Computed values

* o-HfO2 (space group Pca21, no. 29), (1 0 0) facet, 7.9 Å slab: PET-OMAD-S (machine-learned potential) (remark: doubtful: the cells may differ in a second way, such as a distortion that only some of them made, so their differences needn't come from the stated change) surface energy γ 1.4 J m-2
* Ga2AlAs3 (space group P3m1), (11-20) surface, 8.0 Å film: HSE06 calculated smallest valence-to-conduction band gap at the same k-point 2.116 eV
* low quartz (SiO2), point defect Sb(Si), site fraction 1/9: PBE (remark: doubtful) substitution energy E_sub 6.0 eV
* TiSiC2 (space group P3m1, no. 156), neutral point defect Vac(C) (next to 3 Si and 1 Ti), 32-atom supercell, -1.5% in-plane biaxial strain, (0001)-oriented in the ordered crystal's frame: PBE0 calculated largest spacing between adjacent energy levels near the Fermi level 0.644 eV, calculated electronic gap between occupied and empty levels 0.000 eV